First-principles data

| Formula | Space group | Method | Wavelength (dip in reflectance) [nm] | Reflectance (dip in reflectance) [%] |
|---|---|---|---|---|
| triclinic Tc2As3 | No. 2 | DFT (r2SCAN) | 520 | 45 |
| AgZn4Al5 | C2/m | DFT (r2SCAN) | 560 | 74 |
| cubic CrAl3 | No. 221 | DFT (r2SCAN) | 630 | 55 |
| tetragonal CuAgZn | No. 129 | DFT (r2SCAN) | 420 | 29 |
| Sm4Co3Ga16 | P4/mmm | DFT (r2SCAN) | 460 | 57 |
| tetragonal Co2MnIn | No. 123 | DFT (r2SCAN) | 500 | 45 |
| tetragonal Zr2FeAg | No. 123 | DFT (r2SCAN) | 390 | 44 |
| Au2Zn7 | P-3m1 | DFT (r2SCAN) | 460 | 73 |
| orthorhombic Mg3Zn3In8 | No. 71 | DFT (r2SCAN) | 620 | 80 |
| LiMgTl | P63/mmc | DFT (r2SCAN) | 530 | 67 |
| trigonal BaLaPt2As2 | No. 164 | DFT (r2SCAN) | 470 | 27 |
| YScAsSe | R3m | DFT (r2SCAN) | 520 | 25 |
| MgZrIrCu | F-43m | DFT (r2SCAN) | 540 | 39 |
| tetragonal CaTiNbIr2 | No. 119 | DFT (r2SCAN) | 400 | 37 |
| orthorhombic NbVFe | No. 74 | DFT (r2SCAN) | 410 | 55 |
| Sr2Ga3Al | P-6m2 | DFT (r2SCAN) | 510 | 29 |